Q: What does r2SCAN give for interstitial H near the interface of amorphous Al2O3 on β-Ga2O3(-201) (4.3 Å into the β-Ga2O3 from interface 1, bonded to 1 O at charge +1, bonded to 2 Ga at charge -1) (remark: one site in one model; shallow levels aren't counted)?
A: The stable charge across the gap of β-Ga2O3 is 1 e.